europium disilicate (Eu<sub>2</sub>Si<sub>2</sub>O<sub>7</sub>) [Pnma] was studied in r2SCAN, where its magnetization M equals 1.09 μ_B/atom.

CaFe<sub>2</sub>AsP [I4mm] was studied in r2SCAN, where its magnetization M equals 0.00 μ_B/atom.

Within r2SCAN, Ti<sub>8</sub>AlSn<sub>2</sub> [C2/m] is found to have a magnetization M of 0.00 μ_B/atom.

Sc<sub>12</sub>Ir<sub>3</sub>Br<sub>16</sub> [P-1] was studied in r2SCAN+rVV10, where its magnetization M equals 0.03 μ_B/atom.

BaRhIrZn [R3m] was studied in r2SCAN, where its magnetization M equals 0.13 μ_B/atom.

Ti<sub>3</sub>MoMn [Cmcm] was studied in r2SCAN, where its magnetization M equals 0.00 μ_B/atom.

Within r2SCAN, YMnSi [P4/nmm] is found to have a magnetization M of 0.00 μ_B/atom.

Within r2SCAN+rVV10, BaLa<sub>2</sub>MnSe<sub>5</sub> [I4/mcm] is found to have a magnetization M of 0.00 μ_B/atom.

Within r2SCAN, YbMn<sub>6</sub>Ge<sub>6</sub> [Amm2] is found to have a magnetization M of 0.00 μ_B/atom.

Within r2SCAN, SrCu<sub>4</sub>TiO(PO<sub>4</sub>)<sub>4</sub> [P42<sub>1</sub>2] is found to have a magnetization M of 0.00 μ_B/atom.

Within r2SCAN, NaCuMgF6 [P312] is found to have a magnetization M of 0.00 μ_B/atom.

Mn<sub>5</sub>SnCl<sub>12</sub> [C2/m] was studied in r2SCAN+U+rVV10, where its magnetization M equals 0.28 μ_B/atom.

Within r2SCAN+U, Sr6Ca2CuCo7O24 [P1] is found to have a magnetization M of 0.47 μ_B/atom.

Measurements on Fe4N (Pm-3m) find a saturation moment per atom of 1.78 μB (cubic, low temperature). Within r2SCAN, roaldite (tetrairon nitride) is found to have a magnetization M of 2.18 μ_B/atom.

Within r2SCAN+rVV10, Rb3BiPu3Se8 [C2/m] is found to have a magnetization M of 0.93 μ_B/atom.

Ca<sub>3</sub>IrO<sub>6</sub> [R-3] was studied in r2SCAN, where its magnetization M equals 0.00 μ_B/atom.

Ti3Fe2Ni [P4/mmm] was studied in r2SCAN, where its magnetization M equals 0.16 μ_B/atom.

Within r2SCAN, Fe4Al3B2 [P4/mmm] is found to have a magnetization M of 0.00 μ_B/atom.

CoNiRhIr [R3m] was studied in r2SCAN, where its magnetization M equals 0.00 μ_B/atom.

Tl3Ba2US6 [C2/m] was studied in r2SCAN+rVV10, where its magnetization M equals 0.00 μ_B/atom.

Pd<sub>5</sub>PtCu<sub>4</sub> [P4/mmm] was studied in r2SCAN, where its magnetization M equals 0.00 μ_B/atom.

Within r2SCAN, LaCoRhAs<sub>2</sub> [P4/nmm] is found to have a magnetization M of 0.00 μ_B/atom.

La<sub>10</sub>Ga<sub>5</sub>Br<sub>4</sub> [I4/mcm] was studied in r2SCAN+rVV10, where its magnetization M equals 0.01 μ_B/atom.

Within r2SCAN, VMoPt<sub>4</sub> [P4/mmm] is found to have a magnetization M of 0.00 μ_B/atom.

Within r2SCAN, YCoZn<sub>11</sub> [C2/m] is found to have a magnetization M of 0.00 μ_B/atom.

Within r2SCAN+rVV10, C<sub>10</sub>H<sub>8</sub>CuN<sub>10</sub> [P2<sub>1</sub>/c] is found to have a magnetization M of 0.03 μ_B/atom.

Ba<sub>2</sub>PdCrO<sub>6</sub> [P-3m1] was studied in r2SCAN, where its magnetization M equals 0.20 μ_B/atom.

Within r2SCAN, Zr5Cr [P4/mmm] is found to have a magnetization M of 0.00 μ_B/atom.

Within r2SCAN+U, Sr<sub>3</sub>Ca<sub>5</sub>Mn<sub>4</sub>Fe<sub>4</sub>O<sub>24</sub> [Cm] is found to have a magnetization M of 0.55 μ_B/atom.

Within r2SCAN, WMoCr<sub>2</sub> [P4/mmm] is found to have a magnetization M of 0.07 μ_B/atom.

Within r2SCAN, MnCoCuGa [F-43m] is found to have a magnetization M of 1.34 μ_B/atom.

Within r2SCAN, CeAuAsO [P4/nmm] is found to have a magnetization M of 0.00 μ_B/atom.